Simulation summary

Ni(EtCp)2 adsorbed on Ni/Si-terminated NiSi(111) precovered with 7.8 Ni per nm², 1.54 nm² cell
functional: rev-vdW-DF2
remark: an adsorbate's ring lies on the surface, and has nearly left its metal
nearest surface Si distance from adsorbate Ni: 2.44 angstrom
shortest bond from adsorbate Ni to surface Ni: 2.70 angstrom
nearest surface Ni distance from adsorbate C: 2.09 angstrom
d_max(C-C) within the adsorbate: 1.53 angstrom
longest nickel-carbon bond length in the adsorbate: 2.23 angstrom